compound & system & theory & top interlayer relaxation Δd$_{12}$ (negative = contraction) [%] \\
\hline
Al/Pt-terminated B20 PtAl(100) with a flat, clean surface & cut with its top layer 0.92 Å above the next (Al/Pt) layer, termination variant 1, primitive surface cell & r2SCAN & -21.3 \\
Al-terminated C2/m Al8Mo3(001) with a flat, clean surface & cut with its top layer 1.16 Å above the next (Mo) layer, primitive surface cell, cell with β = 101° & r2SCAN & -11.2 \\
LuSi (CrB-type) (110) plane, Si-terminated, no roughness or adsorbates & cleaved so that the top layer lies 0.60 Å above the next layer, (Si), 1×1 cell & r2SCAN & -16.1 \\
PdSi (MnP-type) (001) plane, Si-terminated, no roughness or adsorbates & cleaved so that the top layer lies 0.73 Å above the next layer, (Pd), 1×1 cell & r2SCAN & -5.0 \\